We ran r²SCAN+rVV10 on the reaction Si-O + HF → Si-F + H-O of one molecule with one Si-O bond in La2Si2O7 with an amorphous structure (at one 1.61 Å bond picked for a low transition state, with the attacked Si bonded to 4 O, and the leaving O to 1 Si and 2 La at angles of 121° and 125° to the bond, with the molecule beside it, before it reacts) (remark: a learned potential made the glass; other bonds change too) and found that its Si(attacked)–O(leaving) distance is 1.64 Å, its Si···F separation of the attacked centre and the guest molecule's F is 2.86 Å, its separation between the incoming molecule's F and the transferred H is 1.03 Å and its distance between the leaving O and the transferred H is 1.38 Å.
When the second transition state in the aqueous cleavage of the Si-Si bond of SiH(SiH3)2-SiH3 (a cluster model of silicon) by HF2⁻ (4 further explicit waters, etchant at 1 mol/L, associative path; at this point: Si-Si breaks and 2 H transfers) is calculated with B3LYP-D4/C-PCM, the Si-Si bond distance (bond to the leaving group) is 3.425 Å and the absolute value of the imaginary frequency is 1058 cm-1.
When SrTiO3(001) (tetragonal, SrO-terminated), bare before adsorption of 14.9 HF per nm² (A = 1.21 nm² per surface cell) is calculated with r²SCAN+rVV10 (remark: a rebuilt layer, which a real surface needn't reach), the mean Bader charge (added F bonded to 2 Sr and 1 Ti, with at least one of those over 0.6 Å above it) is -0.81 e, the mean F-Ti bond length (added F bonded to 2 Sr and 1 Ti, with at least one of those over 0.6 Å above it) is 2.003 Å and the mean F-Sr bond length (added F bonded to 2 Sr and 1 Ti, with at least one of those over 0.6 Å above it) is 2.598 Å.
When an ordered monolayer of the carboxylic acid C7HF5O2 (R-COOH → RCOO* + H*, R = pentafluorophenyl, H* on a surface anion) on pristine (0001) face of the α polymorph of Al2O3 is calculated with rev-vdW-DF2 (remark: this kind of calculation missed its lab check; at one density or more, a surface atom has sunk, which raises the work function, and another form may be as low), the surface coverage that minimizes the energy per molecule (out of 2.04, 2.56 and 3.41) is 2.04 molecules/nm².
When a Fe atom occupying a Sn lattice site (Fe_Sn) in rutile SnO2 (q = -1, S = 5/2, n_def = 1×10²⁰ cm⁻³, without phonon–carrier scattering, orientational average) is calculated with r²SCAN + T-matrix and Boltzmann transport (remark: this method missed its lab check on dopants that give free carriers; the defect's scattering is probably a little low; leaves out scattering by the defect's spin or reorientation), the lattice thermal conductivity at 300 K with defect scattering from force-constant changes only is 41.1 W/m-K.
When the As–H complex (As_B–H_i) in cubic BAs in F-43m (charge -1, atom: As with 3 B at 2.03 to 2.05 Å and 1 As at 2.59 Å, bonded to the defect's own As) is calculated with HSE06 ΔSCF on r²SCAN geometries (remark: such values missed their lab check; one k-point can split like atoms by about 0.3 eV), the As 3d BE shift vs. pristine crystal is -1.30 eV.
We ran r²SCAN+rVV10 on a C atom (in C12H31MoN4, which has no bond to the surface; bonded to N and 3 C; one of 2 alike) of reacted Mo(NtBu)2(NMe2)2 (turned into C12H31MoN4 (with H from the slab, with no bond to the surface)) on Ru(0001) with 1 ML of H in fcc sites (surface concentration Γ = 0.63 nm⁻²) (remark: other products may be lower) and found that its r(C-N) is 1.45 Å, its length of the C–C bond is 1.53 Å and its height relative to the topmost heavy atom of the surface before adsorption is 4.7 Å.
We ran r²SCAN on r²SCAN+rVV10 geometries on an unsupported 6-cation-layer ZrO2 (001) slab cleaved from the tetragonal P42/nmc phase (Miller indices based on a 3.6 × 3.6 × 5.2 Å unit cell, relaxed in-plane lattice constants, areas taken before relaxation, unpassivated) (remark: not checked against measurements; the film left that phase as it relaxed, and what it became depends on the search) and found that its slab energy in excess of the bulk crystal divided by the total area of both surfaces is 0.862 J/m² and its E − E(bulk monoclinic P21/c) is 311.5 meV per cation.